DFT results

* AuF6Li in R-3: r2SCAN meta-GGA average QTAIM atomic volume of Li 3.0 Å^3, average QTAIM atomic volume of Au 11.2 Å^3, average QTAIM atomic volume of F 13.8 Å^3
* C12H10CrO6 in P21: r2SCAN+rVV10 average QTAIM atomic volume of Cr 9.0 Å^3, average QTAIM atomic volume of H 6.2 Å^3, average QTAIM atomic volume of C 9.4 Å^3, average QTAIM atomic volume of O 17.4 Å^3
* SSb3Y4 in Cmmm: r2SCAN+rVV10 average QTAIM atomic volume of Y 16.6 Å^3, average QTAIM atomic volume of Sb 40.6 Å^3, average QTAIM atomic volume of S 31.5 Å^3
* BaGa2Te4 in P4/nbm: r2SCAN+rVV10 average QTAIM atomic volume of Ba 29.0 Å^3, average QTAIM atomic volume of Ga 16.9 Å^3, average QTAIM atomic volume of Te 44.0 Å^3
* C3H6ClN3O4 in Cmc21: r2SCAN+rVV10 average QTAIM atomic volume of C 7.3 Å^3, average QTAIM atomic volume of H 4.5 Å^3, average QTAIM atomic volume of O 15.0 Å^3, average QTAIM atomic volume of N 7.5 Å^3, average QTAIM atomic volume of Cl 32.6 Å^3
* As3YZr2 in Immm: r2SCAN meta-GGA average QTAIM atomic volume of Y 14.8 Å^3, average QTAIM atomic volume of Zr 14.9 Å^3, average QTAIM atomic volume of As 28.2 Å^3
* Ag5Zn6 in Immm: r2SCAN meta-GGA average QTAIM atomic volume of Ag 17.9 Å^3, average QTAIM atomic volume of Zn 14.3 Å^3
* C12H8B2Br2O2 in P21/c: r2SCAN+rVV10 average QTAIM atomic volume of C 11.3 Å^3, average QTAIM atomic volume of H 5.2 Å^3, average QTAIM atomic volume of B 2.5 Å^3, average QTAIM atomic volume of O 18.2 Å^3, average QTAIM atomic volume of Br 33.3 Å^3
* YZn3 in Cmcm: r2SCAN meta-GGA average QTAIM atomic volume of Y 16.1 Å^3, average QTAIM atomic volume of Zn 18.6 Å^3
* Ce2KS6 in Immm: r2SCAN+rVV10 average QTAIM atomic volume of K 21.1 Å^3, average QTAIM atomic volume of Ce 18.3 Å^3, average QTAIM atomic volume of S 27.7 Å^3
* Mg4Ag15Sn in P4/mmm: r2SCAN meta-GGA average QTAIM atomic volume of Mg 6.2 Å^3, average QTAIM atomic volume of Ag 20.6 Å^3, average QTAIM atomic volume of Sn 20.4 Å^3
* CoRh2 in P-3m1: r2SCAN meta-GGA average QTAIM atomic volume of Co 10.7 Å^3, average QTAIM atomic volume of Rh 14.2 Å^3